{"formula": "zinc-blende GaP", "sg": "F-43m", "case": "Cu on Ga's site, charge 0, spin 1, about C3v symmetry, nucleus: P with 1 Cu at 2.27 Å and 3 Ga at 2.34 Å, 2.27 Å from the atom with the most spin", "xc": "HSE06", "remark": "sensitive to the k-mesh; rough, as it's sensitive to the k-mesh; the isotropic part lacks core polarization", "³¹P Fermi contact hyperfine constant [MHz]": -9.08, "dipolar ³¹P hyperfine coupling T (A∥ = A_iso + 2T) [MHz]": -4.93}